crystal	space group	method	result
RbUMoO6	Imma	r2SCAN+U shifted to the HSE06 gap	RI (long-wavelength limit) 2.38; electronic part of the relative permittivity (ε_el) 5.65; refractive index n (λ = 589 nm) 2.62; long-wavelength birefringence 0.178; optical anisotropy Δn (589 nm) 0.427; direct absorption edge (α = 1 μm⁻¹) 1.09 eV
Rb3Tl3HgF8	R-3m	r2SCAN shifted to the HSE06 gap	RI (long-wavelength limit) 1.67; electronic part of the relative permittivity (ε_el) 2.79; refractive index n (λ = 589 nm) 1.70; long-wavelength birefringence 0.006; optical anisotropy Δn (589 nm) 0.007; ν_d 28
Cs3TeO4F	P-43m	r2SCAN+rVV10 shifted to the HSE06 gap	RI (long-wavelength limit) 1.62; electronic part of the relative permittivity (ε_el) 2.61; refractive index n (λ = 589 nm) 1.64; ν_d 44; direct absorption edge (α = 1 μm⁻¹) 5.50 eV; calculated absorption onset energy minus bandgap 0.41 eV
NaMoO(P2O7)	P212121	r2SCAN+U shifted to the HSE06 gap	RI (long-wavelength limit) 1.77; electronic part of the relative permittivity (ε_el) 3.13; refractive index n (λ = 589 nm) 1.81; long-wavelength birefringence 0.099; optical anisotropy Δn (589 nm) 0.106; ν_d 27